formula & space group & case & method & remark & result \\
\hline
NiSi (nickel monosilicide) & Pnma, orthorhombic & chemical (antisite) disorder, S_LRO = 0.75, versus 1 for the ordered crystal and 0 for random site occupancy & r²SCAN on PBEsol geometries & the lattice partly rebuilt itself on relaxing; a cell changed shape, which a film might not allow; not fully relaxed & density of states at the Fermi level 0.33 states/(eV atom); per-atom energy increase over the pristine crystal 0.172 eV atom⁻¹ \\
MoSi2 & I4/mmm & randomly placed Si vacancies, 5.8 per 100 lattice sites, or 9% of the Si sites & PBEsol & - & density of states at the Fermi level 0.47 states/(eV atom) \\
Ir & Fm-3m & free-standing 1.16 nm thick (100) film, 6 atomic layers, with 6.7 N atoms/nm² adsorbed in an ordered layer on the top face & PBEsol on rescaled r²SCAN geometries & - & DOS(E_F) normalised by the number of atoms in the conductor 1.16 states/(eV atom) \\
Ti₅Si₃ (pentatitanium trisilicide) & P6₃/mcm, hexagonal & chemical (antisite) disorder, S_LRO = 0.76, versus 1 for the ordered crystal and 0 for random site occupancy & r²SCAN on PBEsol geometries & - & density of states at the Fermi level 0.71 states/(eV atom); per-atom energy increase over the pristine crystal 0.247 eV atom⁻¹ \\